First-principles data

Co3Ni2Pt4 in C2/m, No. 12; r2SCAN meta-GGA; formation energy from the elements: -0.12 eV/atom
FeTiRuO6 in P-31c, No. 163; r2SCAN+U; formation energy from the elements: -1.98 eV/atom
YNi2Ga3 in P6/mmm, No. 191; r2SCAN meta-GGA; formation energy from the elements: -0.60 eV/atom
NaCoZnH6 in P312, No. 149; r2SCAN meta-GGA; formation energy from the elements: -0.13 eV/atom
Co4NiRh in P-1, No. 2; r2SCAN meta-GGA; formation energy from the elements: 0.02 eV/atom
NaEuSiO4 in Pnma, No. 62; r2SCAN meta-GGA; formation energy from the elements: -2.94 eV/atom
LaBiTe in Pnma, No. 62; r2SCAN+rVV10; formation energy from the elements: -1.39 eV/atom
Mg2ZrFe9 in R-3m, No. 166; r2SCAN meta-GGA; formation energy from the elements: 0.07 eV/atom
Cu2Au5Ga2 in C2/m, No. 12; r2SCAN meta-GGA; formation energy from the elements: -0.09 eV/atom
MgV4Rh5 in P4/mmm, No. 123; r2SCAN meta-GGA; formation energy from the elements: -0.43 eV/atom
CeGdCu2O2Te2 in P4mm, No. 99; r2SCAN meta-GGA; formation energy from the elements: -2.00 eV/atom
GaRhMoO6 in P42nm; r2SCAN meta-GGA; formation energy from the elements: -1.71 eV/atom
K2MgPa2Se6 in C2/m, No. 12; r2SCAN+rVV10; formation energy from the elements: -1.59 eV/atom
Li2Lu3Ge3 in Cmcm, No. 63; r2SCAN meta-GGA; formation energy from the elements: -0.71 eV/atom
Sr2Au4GaSi3 in P-4m2; r2SCAN meta-GGA; formation energy from the elements: -0.54 eV/atom
La3YZr4O14 in R-3m, No. 166; r2SCAN meta-GGA; formation energy from the elements: -3.79 eV/atom